DFT results

Calculations on LiAu14Zn10In3 (P1) (temperature: 600) with PET-MAD, by classical dynamics yield a mean linear thermal expansion from 300 K to 600 K in dynamics under a universal potential of 33.6 10⁻⁶/K.